Relaxed structures from a DFT study of the reaction Ge-Se + H2O → Ge-OH + H-Se of one molecule with one Ge-Se bond in amorphous GeSe

They can include metastable forms, forms that only their symmetry keeps from distorting, and reference structures, such as a clean host or a free molecule. Many lattices were held, and may come from another functional. Learned potentials proposed many of the starting structures, and made any amorphous part.

A cell of the film after the reaction (52 Ge, 2 H, 1 O and 52 Se atoms), relaxed in r2SCAN+rVV10:
107
Lattice="14.0335 0.3894 -0.0384 0.3853 14.0946 -0.0545 -0.0326 -0.0548 14.224" pbc="T T T"
Ge 6.991 4.589 -0.017
Ge 6.086 0.797 0.073
Ge 8.638 1.105 0.153
Ge 0.247 5.665 0.369
Ge 4.061 8.09 0.878
Se 8.795 5.952 1.157
Se 8.322 11.857 1.181
Ge 4.264 11.957 1.203
Ge 3.042 2.305 1.272
Se 6.449 8.296 1.482
H 12.546 7.963 1.573
O 13.371 7.488 1.798
Ge 10.451 11.052 1.968
Se 12.995 1.952 2.144
Ge 6.359 10.682 2.073
Se 4.893 0.836 2.268
Se 14.179 10.762 2.303
Se 4.912 4.657 2.431
Se 1.195 4.794 2.408
Se 8.237 2.104 2.477
Ge 9.413 4.194 2.571
Ge 2.845 7.758 2.944
Ge 0.426 8.149 2.966
Ge 1.304 1.414 3.073
Se 10.469 8.97 3.149
Se 11.305 12.857 3.232
Ge 11.778 3.678 3.254
Se 1.951 13.162 3.313
Ge 5.943 2.732 3.698
Se 3.439 9.936 3.746
Ge 7.579 7.889 3.816
Ge 13.388 5.483 3.959
Ge 3.771 5.86 4.224
Ge 12.947 11.419 4.296
Se 7.108 10.43 4.42
Se 8.465 4.929 4.652
Ge 13.431 7.807 4.99
Se 11.323 2.276 5.108
Ge 0.752 12.51 5.295
Se 5.577 7.106 5.386
Ge 11.531 9.535 5.364
Ge 1.246 1.809 5.497
Ge 4.999 9.526 5.524
Se 7.229 14.254 5.502
Se 0.254 4.012 5.99
Ge 9.474 3.334 6.101
Se 3.441 1.795 6.354
Ge 2.424 5.296 6.42
Se 1.247 7.445 6.535
Se 2.259 11.191 6.575
Ge 9.7 11.484 6.575
Se 13.934 0.674 6.747
Ge 8.205 1.376 7.018
Ge 5.85 12.772 6.965
Se 10.555 14.009 7.046
Se 8.764 8.036 7.065
Se 10.501 4.624 7.84
Se 6.616 4.786 7.817
Ge 4.447 9.081 8.057
Ge 8.614 5.972 8.245
Se 13.292 10.817 8.238
Se 7.754 11.592 8.236
Ge 7.044 9.248 8.377
Ge 2.566 12.505 8.583
Ge 2.955 1.127 8.739
Ge 3.805 5.862 8.738
Ge 11.018 11.178 8.743
Se 5.668 14.152 9.111
Ge 7.211 1.502 9.31
Se 0.603 3.378 9.268
Ge 10.829 13.556 9.409
Se 4.234 10.95 9.579
Se 3.969 3.642 9.903
Ge 0.474 11.824 9.872
Ge 6.346 3.744 10.027
Se 1.774 6.772 10.042
Ge 13.033 14.116 10.292
Se 5.487 7.196 10.455
Ge 8.294 8.871 10.535
Se 8.894 6.422 10.627
Se 10.576 9.724 10.628
Ge 13.614 2.235 10.69
Se 8.684 0.385 10.8
Ge 0.471 5.027 11.045
Se 11.492 3.335 11.199
Ge 12.026 5.79 11.599
Ge 6.782 5.571 11.745
Ge 3.436 8.051 11.687
Se 0.642 10.744 11.993
Ge 3.459 0.257 12.145
Se 12.16 14.023 12.542
Ge 9.442 11.284 12.613
Se 7.744 9.427 12.719
Se 4.83 2.242 12.882
Se 8.553 3.076 13.028
Se 1.638 4.062 13.048
Ge 0.24 2.04 13.111
Se 5.521 12.788 13.285
Se 0.71 7.629 13.393
Se 3.921 6.345 13.484
H 13.381 8.553 13.605
Ge 11.814 2.65 13.751
Ge 13.493 12.305 13.791
Se 3.517 10.036 13.996
Se 1.718 0.341 14.058
Se 12.023 5.349 14.111
Se 11.441 10.467 14.071

A cell of the film with the gas or its products, at a minimum along the reaction's path (52 Ge, 2 H, 1 O and 52 Se atoms), relaxed in r2SCAN+rVV10:
107
Lattice="14.0335 0.3894 -0.0384 0.3853 14.0946 -0.0545 -0.0326 -0.0548 14.224" pbc="T T T"
Ge 6.944 4.559 -0.034
Ge 8.634 1.108 0.052
Se 0.42 7.693 0.067
Se 12.128 5.228 0.186
Ge 0.378 5.374 0.38
Ge 4.21 8.043 0.919
Se 8.477 11.861 1.039
Se 8.787 5.856 1.197
Ge 4.359 11.912 1.197
Ge 3.019 2.265 1.267
Se 6.648 8.329 1.344
Ge 10.658 11.113 1.838
Ge 6.523 10.7 1.986
Se 4.908 0.824 2.186
Se 13.035 1.731 2.193
Se 8.23 1.995 2.428
Se 4.981 4.631 2.387
Se 0.453 10.488 2.388
Se 1.262 4.686 2.47
Ge 0.631 8.146 2.456
Ge 9.423 4.057 2.572
Se 10.574 8.969 2.906
Ge 3.004 7.81 3.012
Ge 1.343 1.352 3.094
Ge 11.779 3.481 3.232
Se 11.372 12.819 3.286
Se 2.153 13.148 3.448
Ge 5.958 2.691 3.649
Ge 7.827 7.894 3.649
Se 3.663 9.998 3.702
Ge 13.351 5.313 3.865
Ge 3.934 5.87 4.222
Ge 13.05 11.345 4.241
Se 7.33 10.432 4.302
Ge 13.42 7.743 4.438
Se 8.483 4.833 4.64
Se 11.31 2.171 5.155
Ge 11.622 9.396 5.151
Se 5.781 7.113 5.279
Ge 0.785 12.459 5.309
Ge 5.23 9.538 5.443
Ge 1.231 1.791 5.506
Se 7.173 14.189 5.476
Se 0.237 4.022 5.955
Se 1.22 7.503 6.036
Ge 9.432 3.227 6.108
Ge 2.407 5.369 6.339
Se 3.406 1.73 6.389
Se 2.192 11.044 6.588
Ge 9.735 11.394 6.598
Se 13.938 0.625 6.759
Ge 5.817 12.682 6.922
Ge 8.125 1.295 7.021
Se 8.842 7.923 6.98
Se 10.477 13.917 7.094
Se 6.472 4.801 7.787
Se 10.363 4.465 7.937
Ge 4.457 9.007 7.888
Ge 8.518 5.904 8.22
Ge 7.047 9.146 8.163
Se 7.737 11.502 8.174
Se 13.28 10.758 8.364
Ge 2.558 12.364 8.557
Ge 2.825 0.911 8.706
Ge 3.545 5.93 8.843
Ge 10.987 11.084 8.82
Se 5.593 14.059 9.077
Ge 7.094 1.475 9.31
Se 0.412 3.495 9.28
Se 4.189 10.785 9.529
Ge 10.749 13.479 9.464
Se 3.791 3.641 9.83
Ge 0.471 11.849 9.915
Ge 6.165 3.744 9.995
Se 1.507 6.889 10.187
Ge 12.979 14.125 10.258
Se 5.277 7.165 10.411
Ge 8.132 8.848 10.357
Se 10.486 9.467 10.547
Se 8.723 6.395 10.615
Ge 13.549 2.247 10.667
Se 8.58 0.332 10.811
Ge 0.237 5.084 11.077
Se 11.434 3.307 11.34
Ge 6.609 5.561 11.728
Ge 3.328 8.049 11.821
Ge 11.838 5.732 11.921
Ge 3.453 0.208 12.073
Se 0.814 10.885 12.057
Se 7.012 9.751 12.155
Se 12.172 14.025 12.529
Ge 9.304 10.906 12.724
Se 4.824 2.219 12.755
Se 1.624 4.04 12.941
Se 8.519 3.107 12.979
Ge 0.23 1.965 13.085
Se 5.527 12.779 13.225
Se 3.949 6.297 13.531
H 8.742 8.363 13.58
O 9.51 8.943 13.739
Ge 11.826 2.462 13.814
H 10.343 8.44 13.777
Ge 13.702 12.505 13.884
Se 1.763 0.326 14.021
Se 3.574 9.974 14.027
Se 11.845 10.725 14.055
Ge 6.048 0.746 14.201

A cell of the film with the gas or its products, at a minimum along the reaction's path (52 Ge, 2 H, 1 O and 52 Se atoms), relaxed in r2SCAN+rVV10:
107
Lattice="14.0335 0.3894 -0.0384 0.3853 14.0946 -0.0545 -0.0326 -0.0548 14.224" pbc="T T T"
Ge 6.093 0.784 0.007
Ge 6.922 4.533 -0.028
Ge 8.65 1.112 0.125
Se 12.127 5.094 0.149
Se 0.338 7.638 0.086
Ge 0.36 5.311 0.377
Ge 4.191 8.045 0.962
Se 8.36 11.992 1.144
Ge 4.305 11.94 1.172
Ge 3.006 2.227 1.285
Se 8.659 5.878 1.295
Se 6.612 8.383 1.398
Ge 10.475 11.137 1.889
Ge 6.443 10.755 2.043
Se 4.904 0.805 2.215
Se 13.019 1.756 2.219
Se 0.333 10.451 2.288
Se 8.214 2.006 2.493
Se 4.901 4.618 2.463
Se 1.247 4.68 2.483
Ge 0.597 8.122 2.457
Ge 9.392 4.079 2.623
Se 10.477 8.982 2.919
Ge 2.966 7.81 3.037
Ge 1.329 1.354 3.122
Ge 11.763 3.509 3.248
Se 11.378 12.823 3.261
Se 2.088 13.132 3.407
Ge 5.919 2.679 3.696
Ge 7.752 7.933 3.699
Se 3.592 9.988 3.756
Ge 13.348 5.318 3.885
Ge 13.036 11.32 4.215
Ge 3.879 5.887 4.283
Ge 13.372 7.743 4.436
Se 7.237 10.472 4.359
Se 8.477 4.879 4.686
Ge 11.576 9.403 5.146
Se 11.317 2.222 5.186
Se 5.727 7.125 5.341
Ge 0.787 12.434 5.308
Ge 1.24 1.782 5.541
Ge 5.163 9.546 5.51
Se 7.149 14.213 5.498
Se 0.249 4.031 5.979
Ge 9.441 3.282 6.143
Se 1.143 7.535 6.064
Se 3.408 1.75 6.437
Ge 2.363 5.431 6.398
Se 2.295 11.112 6.587
Ge 9.687 11.423 6.562
Se 13.922 0.603 6.751
Ge 8.126 1.338 7.006
Ge 5.826 12.721 7
Se 10.465 13.945 7.005
Se 8.841 8.013 7.085
Se 6.517 4.884 7.844
Se 10.39 4.514 7.966
Ge 4.508 9.031 8.01
Se 13.308 10.794 8.192
Se 7.775 11.573 8.238
Ge 8.564 5.973 8.292
Ge 7.088 9.221 8.351
Ge 2.598 12.407 8.59
Ge 11.037 11.147 8.72
Ge 2.883 0.958 8.785
Ge 3.655 5.979 8.851
Se 5.65 14.115 9.143
Ge 7.153 1.543 9.305
Se 0.511 3.423 9.275
Ge 10.808 13.537 9.365
Se 4.241 10.859 9.597
Ge 0.484 11.793 9.833
Se 3.876 3.701 9.884
Ge 6.247 3.8 10.026
Se 1.581 6.846 10.172
Ge 13.043 14.099 10.178
Ge 8.283 8.917 10.528
Se 5.398 7.275 10.572
Se 10.585 9.727 10.625
Ge 13.622 2.197 10.664
Se 8.85 6.455 10.667
Se 8.701 0.452 10.76
Ge 0.291 5.039 11.054
Se 11.5 3.232 11.308
Ge 6.724 5.606 11.773
Ge 11.846 5.706 11.882
Ge 3.334 8.024 11.879
Se 0.699 10.699 11.93
Ge 3.467 0.167 12.105
Se 12.196 13.942 12.427
Ge 9.496 11.416 12.483
Se 7.627 9.727 12.583
Se 4.822 2.184 12.784
Se 1.652 3.988 12.973
Ge 0.262 1.906 13.091
Se 8.587 3.12 13.057
O 10.357 7.603 13.243
Se 5.555 12.747 13.248
Se 3.933 6.277 13.599
H 10.853 8.356 13.618
Ge 13.602 12.32 13.718
Ge 11.852 2.432 13.796
H 9.984 7.13 14.009
Se 3.538 9.957 14.038
Se 11.491 10.621 14.007
Se 1.765 0.254 14.054

A cell of the film with the gas or its products, at a minimum along the reaction's path (52 Ge, 2 H, 1 O and 52 Se atoms), relaxed in r2SCAN+rVV10:
107
Lattice="14.0335 0.3894 -0.0384 0.3853 14.0946 -0.0545 -0.0326 -0.0548 14.224" pbc="T T T"
Se 11.919 10.728 -0.07
Ge 6.102 0.818 0.014
Ge 6.99 4.594 -0.001
Ge 8.654 1.115 0.088
Se 0.463 7.67 0.071
Se 12.145 5.22 0.208
Ge 0.399 5.354 0.397
Ge 4.246 8.056 0.906
Se 8.497 11.9 1.087
Se 8.848 5.873 1.201
Ge 4.379 11.914 1.229
Ge 3.032 2.261 1.285
Se 6.68 8.348 1.317
Ge 10.632 11.12 1.911
Ge 6.56 10.714 1.994
Se 4.922 0.828 2.217
Se 13.035 1.727 2.209
Se 5.024 4.634 2.345
Se 0.468 10.477 2.388
Se 8.249 2.003 2.461
Se 1.278 4.67 2.49
Ge 0.655 8.136 2.458
Ge 9.435 4.072 2.591
Se 10.577 8.957 2.938
Ge 3.03 7.799 2.992
Ge 1.347 1.343 3.108
Ge 11.785 3.481 3.252
Se 11.403 12.814 3.339
Se 2.162 13.139 3.458
Ge 7.858 7.884 3.63
Ge 5.972 2.713 3.654
Se 3.672 9.981 3.706
Ge 13.364 5.305 3.883
Ge 3.958 5.853 4.19
Se 7.34 10.416 4.314
Ge 13.084 11.324 4.26
Ge 13.453 7.735 4.449
Se 8.503 4.843 4.662
Se 11.323 2.175 5.18
Ge 11.654 9.378 5.176
Se 5.794 7.092 5.267
Ge 0.806 12.445 5.326
Ge 5.246 9.508 5.436
Ge 1.231 1.78 5.521
Se 7.178 14.2 5.488
Se 0.239 4.01 5.973
Se 1.252 7.481 6.045
Ge 9.442 3.229 6.127
Ge 2.438 5.335 6.313
Se 3.413 1.722 6.395
Se 2.228 11.036 6.592
Ge 9.742 11.41 6.573
Se 13.947 0.607 6.776
Ge 5.817 12.693 6.93
Ge 8.133 1.299 7.038
Se 8.842 7.905 6.955
Se 10.484 13.92 7.109
Se 6.485 4.762 7.792
Ge 4.482 8.989 7.891
Se 10.366 4.466 7.963
Ge 7.07 9.149 8.148
Ge 8.513 5.898 8.221
Se 7.751 11.505 8.168
Se 13.296 10.775 8.321
Ge 2.579 12.363 8.559
Ge 2.834 0.916 8.713
Ge 10.998 11.075 8.781
Ge 3.506 5.856 8.85
Se 5.602 14.06 9.09
Ge 7.113 1.468 9.33
Se 0.417 3.489 9.308
Se 4.203 10.774 9.531
Ge 10.744 13.457 9.477
Se 3.8 3.587 9.858
Ge 0.477 11.842 9.901
Ge 6.179 3.728 10.021
Se 1.51 6.874 10.207
Se 5.252 7.087 10.31
Ge 8.225 8.815 10.303
Ge 12.976 14.108 10.271
Se 10.569 9.414 10.473
Se 8.714 6.413 10.627
Ge 13.548 2.233 10.687
Se 8.586 0.321 10.829
Ge 0.24 5.073 11.111
Se 11.437 3.296 11.362
Ge 6.58 5.573 11.751
Ge 3.37 8.065 11.764
Ge 11.835 5.727 11.945
Se 6.811 9.794 11.965
Se 0.786 10.834 12.031
Ge 3.474 0.239 12.098
Se 12.187 14.003 12.548
Se 4.843 2.246 12.803
Ge 9.609 10.725 12.84
Se 8.535 3.111 13.009
Se 1.643 4.023 12.959
H 7.281 8.901 13.046
Ge 0.236 1.954 13.104
Se 5.534 12.81 13.257
Se 4.002 6.329 13.488
O 9.385 8.98 13.456
Ge 11.839 2.475 13.848
H 10.2 8.614 13.835
Ge 13.75 12.503 13.855
Se 1.773 0.318 14.038
Se 3.617 9.994 14.021

A cell of the film after the reaction (52 Ge, 2 H, 1 O and 52 Se atoms), relaxed in r2SCAN+rVV10:
107
Lattice="14.0335 0.3894 -0.0384 0.3853 14.0946 -0.0545 -0.0326 -0.0548 14.224" pbc="T T T"
Se 11.907 10.734 -0.056
Ge 6.104 0.809 0.008
Ge 6.975 4.592 0.015
Ge 8.658 1.124 0.084
Se 0.441 7.676 0.078
Se 12.14 5.214 0.216
Ge 0.391 5.36 0.399
Ge 4.263 8.059 0.917
Se 8.492 11.928 1.115
Se 8.837 5.873 1.219
Ge 4.368 11.913 1.234
Ge 3.031 2.263 1.285
Se 6.698 8.366 1.291
Ge 10.622 11.122 1.927
Ge 6.555 10.722 1.995
Se 4.92 0.822 2.212
Se 13.03 1.729 2.221
Se 5.009 4.625 2.379
Se 0.461 10.473 2.401
Se 8.246 2.002 2.463
Se 1.274 4.672 2.49
Ge 0.657 8.132 2.465
Ge 9.427 4.073 2.61
Se 10.565 8.956 2.944
Ge 3.037 7.802 2.996
Ge 1.346 1.343 3.109
Ge 11.78 3.48 3.269
Se 11.396 12.808 3.362
Se 2.146 13.136 3.454
Ge 7.835 7.882 3.607
Ge 5.969 2.692 3.667
Se 3.663 9.983 3.723
Ge 13.365 5.303 3.89
Ge 3.949 5.858 4.213
Se 7.331 10.415 4.318
Ge 13.076 11.315 4.275
Ge 13.449 7.732 4.452
Se 8.493 4.84 4.682
Se 11.324 2.177 5.199
Ge 11.642 9.369 5.183
Se 5.793 7.091 5.277
Ge 0.8 12.442 5.33
Ge 5.245 9.509 5.446
Ge 1.235 1.777 5.522
Se 7.191 14.186 5.489
Se 0.246 4.009 5.979
Ge 9.438 3.225 6.143
Se 1.239 7.487 6.059
Ge 2.429 5.346 6.33
Se 3.416 1.725 6.397
Se 2.228 11.047 6.604
Ge 9.738 11.404 6.595
Se 13.945 0.608 6.776
Ge 5.818 12.691 6.928
Ge 8.133 1.291 7.046
Se 8.836 7.914 7.001
Se 10.485 13.916 7.124
Se 6.47 4.787 7.812
Ge 4.483 8.97 7.894
Se 10.351 4.459 7.988
Ge 7.064 9.152 8.193
Se 7.742 11.508 8.185
Ge 8.507 5.903 8.253
Se 13.29 10.775 8.347
Ge 2.557 12.382 8.571
Ge 2.84 0.937 8.724
Ge 10.991 11.071 8.805
Ge 3.511 5.878 8.855
Se 5.596 14.062 9.09
Ge 7.104 1.473 9.334
Se 0.402 3.487 9.307
Se 4.153 10.751 9.539
Ge 10.739 13.456 9.493
Se 3.788 3.605 9.865
Ge 0.469 11.847 9.923
Ge 6.168 3.737 10.031
Se 1.495 6.876 10.201
Ge 12.969 14.112 10.284
Se 5.234 7.115 10.36
Ge 8.218 8.822 10.361
Se 10.559 9.432 10.515
Ge 13.537 2.237 10.693
Se 8.705 6.41 10.659
Se 8.575 0.326 10.837
Ge 0.223 5.077 11.104
H 6.083 10.391 11.164
Se 11.429 3.298 11.375
Ge 6.564 5.576 11.772
Ge 3.321 8.044 11.807
Ge 11.823 5.73 11.954
Ge 3.471 0.231 12.096
Se 0.799 10.852 12.056
Se 6.909 9.667 12.167
Se 12.179 14.006 12.559
Se 4.839 2.236 12.801
Ge 9.598 10.796 12.853
Se 8.524 3.124 13.013
Se 1.631 4.033 12.954
Ge 0.233 1.962 13.105
Se 5.526 12.796 13.257
O 9.329 9.049 13.441
Se 3.972 6.309 13.527
H 10.139 8.639 13.784
Ge 11.84 2.473 13.86
Ge 13.736 12.506 13.879
Se 1.771 0.324 14.033
Se 3.593 9.989 14.036

A cell of the film with the gas or its products, at a minimum along the reaction's path (52 Ge, 2 H, 1 O and 52 Se atoms), relaxed in r2SCAN+rVV10:
107
Lattice="14.0916 0.0484 0.2731 0.0524 14.2498 0.4409 0.2779 0.4466 14.1601" pbc="T T T"
Se 6.031 2.343 0.394
Se 13.538 0.718 0.476
Se 2.846 1.677 0.45
Se 10.562 6.448 0.559
Ge 3.342 6.889 0.835
Ge 0.672 2.604 0.913
Ge 0.77 6.553 0.861
Se 8.579 13.751 1.014
Ge 8.016 3.532 1.296
Se 2.159 10.865 1.458
Se 11.381 3.476 1.803
Ge 8.747 1.263 2.095
Ge 3.422 8.998 2.328
Ge 4.511 1.671 2.47
Ge 8.531 11.806 2.524
Se 4.544 13.452 2.698
Se 3.636 5.33 2.817
Ge 6.003 6.549 2.859
Se 5.572 9.927 2.933
Ge 13.162 6.69 3.004
Se 12.642 9.007 3.062
Ge 10.921 1.576 3.212
Se 0.653 13.229 3.238
Se 0.5 2.765 3.283
Se 8.851 8.112 3.507
Se 7.37 4.434 3.556
Ge 11.501 4.972 3.629
Ge 13.23 0.766 3.816
Ge 6.579 12.964 3.811
Se 10.376 12.624 4.038
Se 7.302 0.94 4.053
Ge 9.265 5.876 4.229
Se 2.334 8.586 4.533
Se 0.204 6.055 4.836
Se 3.07 0.898 5.185
Ge 3.243 6.248 5.213
Se 5.75 6.921 5.332
Ge 5.767 9.473 5.251
Se 10.302 2.221 5.425
Ge 12.044 9.022 5.385
Ge 8.273 9.375 5.507
Ge 1.336 13.397 5.516
Ge 12.782 4.014 5.577
Ge 10.307 10.816 5.608
Se 6.215 12.322 6.143
Se 13.413 0.338 6.166
Se 13.828 10.468 6.177
Ge 9.073 14.265 6.232
Ge 3.562 9.752 6.342
Ge 9.058 5.902 6.671
Ge 1.664 2.364 6.874
Ge 13.036 7.294 7.019
Ge 2.564 11.929 7.125
Ge 4.385 13.661 7.137
Se 11.373 5.372 7.302
Se 8.868 8.143 7.456
Se 7.31 0.883 7.814
Se 3.683 3.743 7.787
Se 10.577 11.799 7.786
Ge 7.575 4.248 7.915
Se 3.939 8.357 8.195
Ge 12.828 11.017 8.259
Ge 1.882 6.945 8.426
Se 1.734 0.613 8.719
Se 10.987 0.535 8.825
Ge 4.814 0.618 8.865
Ge 0.998 11.382 9.011
Se 13.573 3.678 9.207
Ge 9.543 3.972 9.504
Ge 8.722 0.594 9.628
Se 6.669 5.885 9.614
Ge 0.758 8.927 9.581
Se 12.418 9.036 9.574
Ge 11.534 2.627 9.834
Se 4.883 12.401 9.789
Ge 2.969 3.929 10.016
Ge 1.04 2.328 10.225
Ge 9.112 9.718 10.406
Se 10.445 5.874 10.675
Se 2.648 6.142 10.68
Ge 8.46 7.221 10.782
Se 8.406 2.503 11.215
Se 6.746 9.717 11.152
Ge 0.842 12.123 11.419
Se 8.692 12.881 11.402
Se 4.575 2.844 11.452
Ge 6.45 12.03 11.468
Ge 6.634 4.294 11.615
Ge 1.082 9.684 11.929
Se 11.63 2.468 12.207
Se 12.913 13.321 12.152
Ge 13.638 1.268 12.256
Se 3.424 9.591 12.335
Se 2.49 13.431 12.495
Ge 11.957 7.796 12.608
Se 10.402 9.803 12.65
Se 7.653 6.776 13.1
H 6.098 9.113 13.364
Ge 9.564 5.09 13.478
Ge 3.59 11.639 13.579
Ge 4.313 4.157 13.742
Se 0.673 4.952 13.676
Se 5.799 12.572 13.725
Se 13.89 8.858 14.088
O 6.049 9.303 14.323
Ge 8.94 8.633 14.415
H 6.278 10.251 14.367

A cell of the film with the gas or its products, at a minimum along the reaction's path (52 Ge, 2 H, 1 O and 52 Se atoms), relaxed in r2SCAN+rVV10:
107
Lattice="14.0916 0.0484 0.2731 0.0524 14.2498 0.4409 0.2779 0.4466 14.1601" pbc="T T T"
Se 2.829 1.582 0.446
Se 6.018 2.272 0.354
Se 13.499 0.652 0.459
Ge 0.746 6.481 0.829
Ge 3.306 6.842 0.803
Ge 0.657 2.518 0.912
Se 8.554 13.676 1.016
Ge 8.037 3.452 1.249
Se 2.096 10.83 1.46
Se 11.347 3.367 1.823
Ge 8.725 1.187 2.1
Ge 3.335 8.94 2.309
Ge 4.522 1.592 2.438
Ge 8.513 11.726 2.516
Se 4.544 13.369 2.675
Se 3.614 5.278 2.776
Ge 5.985 6.466 2.811
Se 5.517 9.831 2.85
Ge 13.15 6.608 2.988
Se 12.621 8.923 3.042
Se 0.602 13.167 3.223
Ge 10.876 1.496 3.255
Se 0.462 2.698 3.279
Se 7.367 4.374 3.51
Se 8.826 8.077 3.499
Ge 11.471 4.904 3.611
Ge 13.189 0.699 3.829
Ge 6.569 12.895 3.813
Se 7.253 0.885 4.045
Se 10.39 12.507 3.981
Ge 9.242 5.832 4.199
Se 2.295 8.507 4.519
Se 0.173 5.98 4.839
Se 3.033 0.838 5.133
Ge 3.227 6.174 5.186
Ge 5.742 9.391 5.18
Se 5.732 6.855 5.283
Se 10.242 2.179 5.449
Ge 12.01 8.949 5.364
Ge 8.244 9.323 5.503
Ge 1.308 13.327 5.491
Ge 12.729 3.95 5.571
Ge 10.283 10.752 5.588
Se 13.8 10.399 6.145
Se 6.176 12.257 6.144
Se 13.397 0.263 6.177
Ge 3.55 9.697 6.298
Ge 8.992 14.232 6.272
Ge 9.019 5.852 6.642
Ge 1.625 2.289 6.834
Ge 13.003 7.236 7.006
Ge 2.541 11.865 7.095
Ge 4.347 13.61 7.101
Se 11.331 5.32 7.289
Se 8.816 8.082 7.454
Se 7.272 0.877 7.745
Se 3.633 3.694 7.76
Se 10.554 11.732 7.766
Ge 7.522 4.201 7.879
Se 3.925 8.303 8.154
Ge 12.809 10.964 8.227
Ge 1.848 6.912 8.389
Se 1.752 0.553 8.711
Se 10.946 0.454 8.821
Ge 4.655 0.602 8.829
Ge 0.976 11.331 8.984
Se 13.529 3.573 9.15
Ge 9.491 3.911 9.466
Ge 8.665 0.547 9.567
Se 6.612 5.828 9.587
Ge 0.741 8.885 9.564
Se 12.399 9.02 9.587
Ge 11.48 2.558 9.806
Se 4.748 12.387 9.773
Ge 2.916 3.885 9.99
Ge 1 2.275 10.208
Ge 9.066 9.663 10.468
Se 10.381 5.824 10.639
Se 2.586 6.097 10.649
Ge 8.384 7.166 10.782
Se 6.628 9.691 11.011
Se 8.353 2.434 11.165
Se 8.603 12.84 11.349
Se 4.502 2.775 11.426
Ge 6.358 12.007 11.407
Ge 0.824 12.057 11.402
Ge 6.57 4.217 11.581
Ge 1.089 9.615 11.923
Se 12.887 13.255 12.124
Ge 13.6 1.204 12.239
Se 11.593 2.41 12.181
Se 3.436 9.54 12.377
Se 2.445 13.383 12.5
Ge 11.882 7.782 12.555
Se 10.19 9.733 12.77
Se 7.611 6.656 13.096
H 6.778 9.495 13.158
Ge 9.564 4.972 13.358
Ge 3.551 11.604 13.594
Ge 4.273 4.073 13.733
Se 0.698 4.863 13.665
Se 5.765 12.528 13.695
Se 13.866 8.78 14.05
O 6.964 9.508 14.138
H 6.902 10.454 14.39
Se 11.018 6.601 14.547
Ge 8.855 8.412 14.516

A cell of the film with the gas or its products, at a minimum along the reaction's path (52 Ge, 2 H, 1 O and 52 Se atoms), relaxed in r2SCAN+rVV10:
107
Lattice="14.0916 0.0484 0.2731 0.0524 14.2498 0.4409 0.2779 0.4466 14.1601" pbc="T T T"
Se 2.847 1.579 0.425
Se 6.03 2.296 0.41
Se 13.563 0.616 0.453
Se 10.498 6.359 0.495
Ge 0.745 6.437 0.842
Ge 0.68 2.504 0.908
Ge 3.306 6.772 0.916
Se 8.806 13.622 0.99
Ge 8.027 3.449 1.305
Se 1.731 10.522 1.589
Se 11.373 3.415 1.784
Ge 8.798 1.172 2.06
Ge 3.257 8.85 2.444
Ge 4.501 1.544 2.452
Ge 8.544 11.678 2.498
Se 4.568 13.345 2.571
Se 3.581 5.189 2.887
Ge 5.934 6.386 2.9
Se 5.446 9.791 2.889
Ge 13.157 6.575 3.003
Se 12.602 8.888 3.078
Ge 10.959 1.498 3.18
Se 0.745 13.197 3.215
Se 0.512 2.7 3.274
Se 8.81 8.019 3.474
Se 7.376 4.313 3.57
Ge 11.479 4.88 3.634
Ge 6.563 12.849 3.73
Ge 13.272 0.692 3.789
Se 7.316 0.818 3.97
Se 10.384 12.488 4.019
Ge 9.248 5.8 4.224
Se 2.291 8.412 4.692
Se 0.205 5.916 4.814
Ge 5.743 9.302 5.188
Se 3.152 0.805 5.265
Ge 3.198 6.064 5.302
Se 10.313 2.079 5.392
Se 5.721 6.778 5.375
Ge 12.053 8.943 5.407
Ge 8.237 9.283 5.477
Ge 1.384 13.342 5.509
Ge 12.748 3.915 5.592
Ge 10.282 10.712 5.628
Se 13.446 0.268 6.136
Se 13.792 10.486 6.105
Se 6.226 12.227 6.069
Ge 9.077 14.102 6.143
Ge 3.607 9.673 6.366
Ge 9.028 5.845 6.666
Ge 1.72 2.286 6.898
Ge 13.057 7.211 7.015
Ge 2.566 11.835 7.119
Ge 4.426 13.515 7.18
Se 11.358 5.336 7.298
Se 8.815 8.078 7.45
Se 7.446 0.842 7.813
Se 3.763 3.592 7.813
Se 10.541 11.755 7.791
Ge 7.553 4.187 7.924
Ge 12.812 10.981 8.207
Se 3.956 8.398 8.307
Ge 1.955 6.89 8.379
Se 1.624 0.545 8.735
Se 11.166 0.744 8.719
Ge 0.985 11.278 8.996
Se 13.638 3.821 9.294
Se 12.359 8.935 9.395
Ge 5.194 14.517 9.36
Ge 9.52 4.016 9.532
Ge 0.682 8.81 9.495
Ge 8.943 0.63 9.6
Se 6.492 5.784 9.603
Se 5.577 12.061 9.701
Ge 11.592 2.783 9.863
Ge 2.984 3.864 10.008
Ge 1.042 2.298 10.215
Ge 8.772 9.744 10.549
Se 10.18 6.049 10.621
Se 2.612 6.076 10.651
Ge 8.107 7.248 10.823
Se 8.441 2.481 11.21
Se 9.181 12.903 11.308
Ge 0.884 11.971 11.424
Se 4.571 2.803 11.462
Ge 6.618 4.229 11.621
Ge 6.876 12.365 11.605
Ge 0.952 9.489 11.871
Se 12.998 13.259 12.147
Ge 13.66 1.235 12.238
Se 11.649 2.444 12.22
Se 3.259 9.23 12.383
Se 10.548 9.489 12.373
Se 7.047 10.11 12.354
Se 2.703 13.071 12.499
Ge 12.045 7.394 12.558
Se 5.94 14.023 12.969
Se 7.473 6.789 13.193
Ge 9.393 5.088 13.441
Se 0.685 4.84 13.653
Ge 4.285 4.088 13.751
Ge 3.279 11.155 13.785
H 7.157 14.054 13.842
H 5.603 10.87 13.865
Se 13.801 8.677 14.058
Ge 8.988 8.726 14.232
O 4.911 11.176 14.483
